Calculated properties

r²SCAN gives ScHf2TaO8 (I-4) a harmonic average of the effective mass of holes over crystal directions of 1.754 m₀. GGA-PBEsol gives Na2PdC2 (P-3m1) (at 2.5 GPa) (remark: doubtful) a harmonic average of the effective mass of holes over crystal directions of 0.746 m₀. GGA-PBEsol gives ordered Sn2.25Ge0.75O4 (C222) a harmonic average of the effective mass of holes over crystal directions of 1.189 m₀. LDA gives W2Mo2S3Se5 (P3m1) (-3% biaxial strain in the (0001) plane, other dimensions held) a harmonic average of the effective mass of holes over crystal directions of 1.163 m₀. GGA-PBEsol gives Sc2Ga2SiO8 (C2/m) (remark: doubtful) a harmonic average of the effective mass of holes over crystal directions of 3.687 m₀. vdW-DF2 gives SrCaTi2O6 (I-42m) (remark: doubtful) a harmonic average of the effective mass of holes over crystal directions of 1.890 m₀. optB88-vdW predicts that Mg2LaTaO6 (R-3) (-1% biaxial strain in the (0001) plane) (remark: doubtful) has a harmonic average of the effective mass of holes over crystal directions of 1.700 m₀. GGA-PBEsol predicts that NaLiMn3O6 (C2) (remark: doubtful: the gap is so narrow that the bands may be inverted) has a harmonic average of the effective mass of holes over crystal directions of 5.353 m₀.